LAK on r²SCAN geometries run on a-InZnO (In:Zn = 1:1), Zn atom (bonded to 4 O; 2.25 Å from the defect) at an O vacancy holding one H (charge -1; as H on metal; the missing O was bonded to 4 In; nearest metals In at 1.9 Å, In at 2.1 Å, In at 2.3 Å, In at 2.6 Å and Zn at 3.1 Å) (remark: such values missed their lab check; a learned potential made the glass; it may ionize in a larger cell; metals trap two of the electrons, and in HSE06 such forms are almost never as stable as charge +1) finished: quadrupole coupling C_Q of ⁶⁷Zn = 16.2 MHz
LAK run on ZrAu3 in Pmmn, r2SCAN structure, axes a < c < b finished: ballistic conductance per area (across the (111) plane) = 0.518 ×10¹⁵ S/m²
B2GP-PLYP-D3(BJ)//ωB97X-D3(BJ) run on dissociative (e,2e) reaction of gas-phase MoOF leading to neutral MoO and the F⁺ ion (remark: not checked against measurements) finished: thermochemical threshold energy at 0 K = 23.42 eV
r²SCAN with semicore states run on a-InGaO (In:Ga = 1:2), O atom (bonded to 2 In and 1 Ga at 1.91 to 2.23 Å), defect-free, melt-quenched sample 1 (remark: such values missed their lab check; a learned potential made the glass) finished: quadrupole coupling C_Q of ¹⁷O = 4.94 MHz